Computed values

1. CaLaB (Cmcm): r²SCAN magnetic moment 0.00 μB/atom
2. VFe3Si2 (P-3m1, no. 164): r²SCAN + SOC orbital moments (spins along [0.50 1 −0.45], V) -0.003 μB
3. Ba3SrIr2O9 (C2/c, no. 15): r²SCAN field gradient Vzz (Ir) 21.6 ×10²¹ V/m², field gradient's asymmetry (Ir) 0.16
4. Rb2KF6 (Amm2, no. 38): HSE06 calculated least direct gap 4.25 eV
5. Bi3InS6 (R3m): HSE06 + SOC undoped Seebeck coefficient (c, 600 K) 712 μV/K, undoped Seebeck coefficient (c, 900 K) 573 μV/K
6. Gd0.875Y0.125AlO3 (Pnma, no. 62), random substitutional alloy: r²SCAN mixing energy 0.7 meV/atom, net spin moment 0.00 μB/atom
7. 1L PtS2/Mg(0001) interface: r²SCAN+rVV10 (remark: the sheet didn't stay whole) change of vacuum level on adding the sheet 1.295 eV
8. Cs2Ce2HfS6 (C2/m): r²SCAN+rVV10 shifted to the HSE06 gap refractive index at 589 nm (perpendicular to the ab plane) 2.00, refractive index at 589 nm (along b) 2.14, refractive index at 589 nm (along a) 2.14
9. Rb2CaNpO6 (Fm-3m, no. 225): HSE06 sizes of the largest moments within atomic spheres (O) 0.32 μB
10. Cs2H6TeO6Cl2 (P21/c, no. 14), electron transport: HSE06 + SOC Seebeck coefficient at 300 K (doping 1e+21 per cm³) -20 μV/K
11. BaNi2Cu (R3m, no. 160): r²SCAN mean field temperature 186 K, Curie Weiss temperature 185 K, magnon bandwidth 525 meV
12. GeRuS (Pmn21, no. 31): r²SCAN + SOC (remark: The undoped crystal's own electrons and holes change the coefficient by 10 μV/K or more up to 10¹⁸ per cm³ at 600 K and up to 10¹⁹ at 900 K, and the second set's often at heavier doping and lower temperature too. Those values, of which some even have their sign reversed, hang on the gap, and on giving electrons and holes the same relaxation time. r2SCAN usually makes a gap too narrow) undoped conductivity over relaxation time (c, 300 K) 3.9e-06 ×10¹⁸ per Ω m s
13. CdPd3O4 (Pm-3n, no. 223): HSE06 + SOC undoped carriers of each sign (300 K) 6.6e+16 per cm³, undoped carriers of each sign (600 K) 3.9e+18 per cm³, undoped carriers of each sign (900 K) 2.1e+19 per cm³
14. TiNb3 (Fm-3m): r²SCAN shear modulus 20.5 GPa, Young's modulus 58.9 GPa, universal anisotropy index 1.6 [experiment: Ti0.25Nb0.75 (alloy, Im-3m): Young's modulus 104 GPa (298 K, dynamic impact)]
15. Ba8PtAu2In (P2/m): r²SCAN field gradient Vzz (Pt) -10.3 ×10²¹ V/m², field gradient's asymmetry (Pt) 0.18, field gradient Vzz (Au) 3.15 ×10²¹ V/m², field gradient's asymmetry (Au) 0.53, quadrupole coupling size (Au) 41.6 MHz, highest NQR line (Au) 21.8 MHz
16. Cu2Au2Bi (P4/mbm, no. 127), 197Au Mössbauer resonance: r²SCAN quadrupole splitting (Au) 1.43 mm/s, field gradient Vzz (Au) 13.5 ×10²¹ V/m², field gradient's asymmetry (Au) 0.01